With r²SCAN, we obtain for orthorhombic NbIn₂Zn₂N₅ in Cmc2₁, no. 36 a formation enthalpy of -0.2 eV per atom. With r2SCAN+U+rVV10, we obtain for monoclinic RuCrSbO₇ in Cc, no. 9 a formation enthalpy of -1.5 eV per atom. Calculations on orthorhombic Ga₂ZnSiS₆ in Pna2₁, no. 33 with r2SCAN+rVV10 yield a formation enthalpy of -0.8 eV per atom. With HSE06, we obtain for tetragonal Os₂MnO₆ in P4₂/mnm, no. 136 a formation enthalpy of -1.2 eV per atom. Calculations on trigonal TiGe₃N₅ in P3m1, no. 156 with r²SCAN yield a formation enthalpy of -0.5 eV per atom. With r²SCAN, we obtain for monoclinic TaTi₃C in C2/m, no. 12 a formation enthalpy of -0.4 eV per atom. With r²SCAN, we obtain for trigonal Ir₃La₅Ba in P3m1, no. 156 a formation enthalpy of -0.6 eV per atom. Calculations on monoclinic WMnCu₂Te₅ in C2, no. 5 with r2SCAN+rVV10 yield a formation enthalpy of -0.2 eV per atom. Calculations on tetragonal La₂WO₇ in I4/mcm, no. 140 with r2SCAN+rVV10 yield a formation enthalpy of -2.7 eV per atom. Calculations on orthorhombic VTaGe₂ in Cmmm, no. 65 with r²SCAN yield a formation enthalpy of -0.3 eV per atom. With r²SCAN, we obtain for monoclinic Ir₂ScAgO₆ in C2/m, no. 12 a formation enthalpy of -1.3 eV per atom. With r2SCAN+U, we obtain for monoclinic NiCu₃O₆ in C2, no. 5 a formation enthalpy of -0.6 eV per atom. Calculations on TiNb4Te2Se6 in P63/mmc with PBEsol yield a formation enthalpy of -0.9 eV per atom. With r²SCAN, we obtain for hexagonal Ru₅B₂ in P-6m2, no. 187 a formation enthalpy of -0.2 eV per atom. Calculations on LiMn2Pd3 in P4/mmm with r²SCAN yield a formation enthalpy of -0.5 eV per atom. With r2SCAN+rVV10, we obtain for monoclinic PdTaY₂S₆ in P2₁/c, no. 14 a formation enthalpy of -1.6 eV per atom. With r2SCAN+U, we obtain for monoclinic ZrCr₂NiO₆ in Pc, no. 7 a formation enthalpy of -2.5 eV per atom. Calculations on tetragonal aluminium orthophosphate in I-4, no. 82 with r²SCAN yield a formation enthalpy of -2.9 eV per atom. When AlPO4 (phase not stated) is measured, the formation enthalpy is -1733.8 kJ/mol (single crystal, 298 K). With r²SCAN, we obtain for orthorhombic TiNaKF₆ in P2₁2₁2₁, no. 19 a formation enthalpy of -3.5 eV per atom. With r²SCAN, we obtain for rhombohedral TiGa₂BaO₆ in R3, no. 146 a formation enthalpy of -2.7 eV per atom. Calculations on monoclinic NbTi₂Zr in P2₁/m, no. 11 with r²SCAN yield a formation enthalpy of 0.0 eV per atom. With r²SCAN, we obtain for TiTa3N6 in C2/m a formation enthalpy of -1.4 eV per atom. Calculations on trigonal NbZrAg₃S₅ in P3m1, no. 156 with r2SCAN+rVV10 yield a formation enthalpy of -0.8 eV per atom. With r²SCAN, we obtain for cubic FeW in Pm-3m, no. 221 a formation enthalpy of 0.2 eV per atom.